Compound	Theory	Remark	Result
amorphous Si77Ca23 oxynitride with 52% N	r2SCAN	a learned potential made the glass	ε(0) 8.94
amorphous Al52Hf33Zr15 oxide	r2SCAN with HSE06's shift	a learned potential made the glass	calculated Tauc band gap 5.50 eV; optical constant n at 633 nm 1.923
a-(La₂O₃)₀.₄₆₅(Nb₂O₅)₀.₂₈₉(SiO₂)₀.₂₄₆	r2SCAN with HSE06's shift	a learned potential made the glass	calculated Tauc band gap 4.68 eV; optical constant n at 633 nm 2.042
a-Ge₄₀Te₄₃S₁₇ (at.%)	r2SCAN with HSE06's shift	a learned potential made the glass	optical constant n at 1550 nm 3.883